First-principles data

[LAK ΔSCF on r2SCAN geometries] W(001)/o-Hf₀.₅Zr₀.₅O₂/W(001) capacitor with an excess of 6.0 O/nm², W atom (bonded to 1 H at 1.84 Å and 11 W at 2.67 to 3.19 Å; bonded to the added H; 3.2 Å into the electrode from the electrode's outer plane that the polarization points away from) at interstitial H (3.1 Å into the electrode from the electrode's outer plane that the polarization points away from) in a stack (remark: atoms' shifts narrowly missed their lab check; one small model of the interface; the stack has a lower, rebuilt form): W 4f CLS vs. the same atom with the defect absent = 0.09 eV
[LAK ΔSCF on r2SCAN geometries] monoclinic HfO₂(010) sandwiched between W(110) electrodes with 5.6 additional O atoms/nm², W atom (bonded to 1 H at 1.84 Å and 10 W at 2.65 to 3.18 Å; bonded to the added H; 2.1 Å into the electrode from the electrode's outer plane) at interstitial H (3.3 Å into the electrode from the electrode's outer plane) in a stack (remark: atoms' shifts narrowly missed their lab check; one small model of the interface): W 4f CLS vs. the same atom with the defect absent = 0.13 eV
[r2SCAN ΔSCF on HSE06+D3(BJ) geometries] amorphous HfO₂/monolayer WSe₂ stack, W atom (bonded to 1 H at 2.05 Å and 5 Se at 2.50 to 2.53 Å; bonded to the added H; 3.1 Å into the monolayer WSe2 from the other interface) at a Se vacancy with added 2 H (charge +2; 1.3 Å into the monolayer WSe2 from the interface) in a stack (remark: atoms' shifts narrowly missed their lab check; one small model of the interface): W 4f CLS vs. the same atom with the defect absent = 0.60 eV